HfTa<sub>2</sub>TiSe<sub>8</sub>, iodine substitutional on selenium (site 1 of 8) in a sheet, sublattice concentration 1/32 by HSE06 (remark: doubtful: it includes the strain energy of another functional's geometry) => energy of substitution -0.26 eV
trigonal Rb<sub>2</sub>OsF<sub>6</sub> in P-3m1, No. 164, neutral vacancy on the rubidium sublattice, cell size N<sub>atoms</sub> = 27 by MS-B86bl => electronic density of states near the Fermi level (within about 0.4 eV) 0.327 states/eV per atom, spin polarization near the Fermi level -99.78 %, M<sub>tot</sub> per cell 6.999 μB
rhombohedral LaPt<sub>4</sub>CuGa<sub>2</sub> in R-3m, No. 166 by PBEsol => electronic density of states near the Fermi level (within about 0.4 eV) 0.415 states/eV per atom
triclinic Pd<sub>4</sub>Au<sub>2</sub>Ag in P1, No. 1, neutral vacancy on the gold sublattice (next to 3 Ag, 1 Au and 8 Pd), cell size N<sub>atoms</sub> = 28 by PBEsol => electronic density of states near the Fermi level (within about 0.4 eV) 1.111 states/eV per atom
Co3Pt in I4/mmm by MACE-MPA-0 (machine-learned potential) => frequency of the lowest Γ-point optical mode (negative values denote imaginary frequencies) 94.29 1/cm
IrCoGe4 in P4/mmm, (101) surface, 6.6 Å film by HSE06 (remark: doubtful: it includes the strain energy of another functional's geometry) => surface energy σ 0.92 J/m2
tetragonal Hf<sub>2</sub>VC<sub>3</sub>(110) surface in I4/mmm, No. 139, slab thickness = 6.7 Å by rev-vdW-DF2 (remark: doubtful: it includes the strain energy of another functional's geometry) => surface energy σ 1.70 J/m2
L12 TaCo<sub>3</sub> by r²SCAN+SOC => electronic density of states near the Fermi level (within about 0.4 eV) 0.811 states/eV per atom
tetragonal EuHBr in P4/nmm, No. 129, sodium substitutional on europium, 25% Na substitution by LDA+U => M<sub>tot</sub> per cell 20 μB, maximum atom-resolved spin moment 6.557 μB
IrPt2 in P-3m1, (10-10) surface, 7.2 Å film by LDA => calculated band gap 0.00 eV
orthorhombic Li<sub>2</sub>SrAsH in Cmcm, No. 63, neutral lithium self-interstitial, vs. pure elements, 40 atoms/cell by BLYP (remark: doubtful: it includes the strain energy of another functional's geometry) => formation enthalpy 1.96 eV
orthorhombic Hf<sub>2</sub>TaNbGe<sub>2</sub> in Immm, No. 71 by N12 (remark: doubtful: it includes the strain energy of another functional's geometry) => formation energy per atom -0.72 eV atom⁻¹